(100)-oriented CuYOSe surface (space group P4/nmm), t_film = 9.6 Å
functional: HSE
electron affinity: 2.49 eV

(10-10)-oriented BiCa surface (space group P63/mmc), t_film = 8.4 Å
functional: HSE
remark: doubtful
electron affinity: 2.69 eV

CaMgF4 (space group C2/c), (110) surface, 9.6 Å film
functional: r²SCAN
electron affinity: 0.62 eV

(11-20)-oriented CuSr2O2Br surface (space group R-3m), t_film = 8.0 Å
functional: GGA-PBEsol
electron affinity: 1.68 eV

(100)-oriented Zn5SeTe4 surface (space group I-4m2), t_film = 6.4 Å
functional: DFT-LDA
electron affinity: 3.73 eV

Li3YAs2 (space group P-3m1), (10-10) surface, 10.9 Å film
functional: DFT-LDA
electron affinity: 3.90 eV

Hf2Zr3Se7Te3 (space group Cm), sheet, 2 layers
functional: r²SCAN
electron affinity: 5.03 eV

(100)-oriented Cs2TeCl4Br2 surface (space group I4/mmm), t_film = 15.1 Å
functional: HSEsol
electron affinity: 3.60 eV